Calculated properties

ordered Ga₀.₅Al₀.₅N (112̄0) (P3m1), 9.4 Å thick film
functional: MACE-MPA-0+D3(BJ) (machine-learned potential)
γ_surf: 2.2 J m⁻²

TaNb3O8 (Cmmm), (010) surface, 7.0 Å film
functional: RPBE
remark: doubtful: it includes the strain energy of another functional's geometry
γ_surf: 0.8 J m⁻²

wurtzite ZnSe (101̄0) (P6₃mc), 3.5 Å thick film
functional: r2SCAN
γ_surf: 0.3 J m⁻²
experimental value: ZnSe (F-43m): surface energy = 0.6 J/m² ((110) face, fracture energy, fracture experiments)

wurtzite AlN (P63mc), (10-10) surface, 8.1 Å film
functional: PBE+D3(BJ)
remark: doubtful: it includes the strain energy of another functional's geometry
γ_surf: 2.7 J m⁻²

ordered InP₀.₈As₀.₂ (100) (Imm2), 4.2 Å thick film
functional: PBE
γ_surf: 0.4 J m⁻²

RuNi (101̄0) (R3̄m), 5.3 Å thick film
functional: PBE
γ_surf: 2.5 J m⁻²

Cd2SeTe (R3m), (11-20) surface, 9.1 Å film
functional: bond-order (force field)
γ_surf: 0.6 J m⁻²

corundum-type In₂O₃ (101̄1) (R3̄c), 4.6 Å thick film
functional: PET-OMAD-S+D3(BJ) (machine-learned potential)
γ_surf: 1.5 J m⁻²

ZrVSi (001) (P4/nmm), 14.5 Å thick film
functional: PET-OMat-S (machine-learned potential)
γ_surf: 1.6 J m⁻²

rock-salt LaTe (001), 9.7 Å thick film
functional: RPBE
remark: doubtful: it includes the strain energy of another functional's geometry
γ_surf: 0.2 J m⁻²

TiMoGe₂Si₂ (110) (F222), 8.4 Å thick film
functional: SevenNet-0 (machine-learned potential)
γ_surf: 1.2 J m⁻²

ordered Sc₀.₇₅Al₀.₂₅N (100) (I4/mmm), 6.6 Å thick film
functional: PET-OMat-S (machine-learned potential)
γ_surf: 1.1 J m⁻²

TiWO₅ (100) (Pmn2₁), 3.8 Å thick film
functional: r2SCAN
remark: doubtful: it includes the strain energy of another functional's geometry
γ_surf: 0.6 J m⁻²

ZrTaC2 (R-3m), (10-10) surface, 3.7 Å film
functional: PBE
remark: doubtful: it includes the strain energy of another functional's geometry
γ_surf: 2.9 J m⁻²

B3Al2As5 (C2), (100) surface, 8.2 Å film
functional: r2SCAN
γ_surf: 1.5 J m⁻²

YNiSi₃ (100) (Cmmm), 5.8 Å thick film
functional: PET-OMat-S (machine-learned potential)
γ_surf: 1.5 J m⁻²